Computed values

Task: estimate the r2SCAN+U result for CsF<sub>6</sub>V<sub>2</sub> (Imma, #74).
Answer: energy of formation -3.19 eV per atom

Q: What does HSE06 give for CsLiPt (P6<sub>3</sub>/mmc, #194)?
A: The calculated band gap is 1.03 eV.

Q: What does PBE give for monoclinic Y2O3 (C2/m)?
A: The energy of formation is -3.53 eV per atom.
In experiments on Y2O3 (C-type, Ia-3), the formation enthalpy is -1905 kJ/mol.

Task: estimate the r²SCAN result for B<sub>2</sub>O<sub>7</sub>Si<sub>2</sub> (C2, #5).
Answer: calculated band gap 6.55 eV

Q: What does r2SCAN+U give for LaMnO<sub>6</sub>Os (P312, #149)?
A: The largest atomic moment is 2.56 μB, the magnetisation is 0.00 T and the lead of parallel spins over the best other order is -22 meV per magnetic atom.

Task: estimate the r2SCAN+rVV10 result for Cs2MnI4 (I-42m).
Answer: energy of formation -1.35 eV per atom

Q: What does r²SCAN give for Mn<sub>2</sub>Ni<sub>4</sub>ScSi<sub>2</sub> (I4/mmm, #139)?
A: The density is 6.38 g/cm³, the energy above competing phases is 75 meV/atom, the cohesive energy is 4.81 eV/atom and the states at Fermi level is 0.44 per eV per atom.

Q: What does PBE give for AlGe<sub>2</sub>Sc<sub>3</sub>Ti<sub>2</sub> (Cmcm, #63)?
A: The energy of formation is -0.62 eV per atom.

Q: What does r²SCAN give for Pb2Ni2F15 (P1)?
A: The density is 5.44 g/cm³, the energy above competing phases is 78 meV/atom and the cohesive energy is 3.30 eV/atom.

Q: What does r²SCAN give for Br<sub>6</sub>LuRb<sub>3</sub> (R-3c, #167)?
A: The electronic permittivity by r2SCAN is 2.73.

Task: estimate the r²SCAN result for CaN<sub>2</sub>U (R-3m, #166).
Answer: volume 15.3 Å³ per atom

Q: What does r2SCAN+rVV10 give for orthorhombic AgCl<sub>2</sub>Cs?
A: The shear modulus is 9 GPa and the Young's modulus is 25 GPa.

Q: What does r²SCAN give for L21 Mn<sub>2</sub>SiV?
A: The shear modulus is 143.7 GPa and the Young's modulus is 363 GPa.

Task: estimate the r²SCAN result for AlFeMn (P3m1, #156).
Answer: volume 13.2 Å³ per atom

Task: estimate the r2SCAN+rVV10 result for BBe<sub>3</sub>BrO<sub>4</sub> (C2, #5).
Answer: volume 13.9 Å³ per atom

Q: What does r2SCAN+U give for Mn<sub>7</sub>O<sub>8</sub> (Fm-3m, #225)?
A: The net moment is 0.20 μB per atom.